Calculated properties

Task: estimate the r²SCAN result for Au6Pd [P4/mmm, #123].
Answer: DOS within ~0.4 eV of E_F 0.275 states/eV per atom